Simulation summary

second intermediate in the aqueous cleavage of the Ge-O bond of Ge(OH)3-OSiH3 (a cluster model of SiGe's oxide) by OH⁻, 6 further explicit waters, etchant at 1 mol/L, associative path; at this point: adduct / B3LYP-D4/C-PCM / Ge(central)–O(leaving) bond length 1.912 Å
third transition state in the aqueous cleavage of the Ge-O bond of Ge(OH)F2-OSiH3 (a cluster model of SiGe's oxide) by water, 3 further explicit waters, in pure water, associative path; at this point: 2 H transfers / B3LYP-D4/C-PCM / Ge(central)–O(leaving) bond length 1.868 Å / magnitude of the imaginary frequency ν‡ 421 cm^-1
the intermediate in the aqueous cleavage of the Ge-O bond of Ge(SiH3)3-OH (a cluster model of SiGe) by HF2⁻, 3 further explicit waters, etchant at 1 mol/L, associative path; at this point: adduct / B3LYP-D4/C-PCM / Ge(central)–O(leaving) bond length 2.522 Å / d(Ge–F) of the new bond 1.895 Å / ∠(new ligand–central atom–leaving group) 178 °
second activated complex formed as water breaks the Ge–O bond of GeH(SiH3)2-OH (a cluster mimicking SiGe) in an aqueous medium, 3 further explicit waters, in pure water, associative path; at this point: Ge-O breaks and 2 H transfers / B3LYP-D4/C-PCM / Ge(central)–O(leaving) bond length 2.280 Å / magnitude of the imaginary frequency ν‡ 252 cm^-1
the first intermediate in the aqueous cleavage of the Ge-O bond of Ge(GeH3)2(OH)-OGeH3 (a cluster model of germanium's native oxide) by H2O2 (keeping its O-O bond), 3 further explicit waters, etchant at 1 mol/L, associative path; at this point: adduct / B3LYP-D4/C-PCM / Ge(central)–O(leaving) bond length 1.899 Å